Q: What does LDA give for the (111) face of cubic Mg2Sn (15.7 Å slab) (remark: doubtful: the gap is so narrow that the bands may be crossed or inverted)?
A: The theoretical smallest direct gap is 0.717 eV.
When bulk Mg2Sn (Fm-3m) is measured, the smallest direct gap is 1.2 eV.

Q: What does HSE06@PBE give for a thin (101)-oriented layer of HfO2 (around 9 angstroms thick, outermost oxygen swapped out for sulfur)?
A: The ionization energy is 7.72 eV.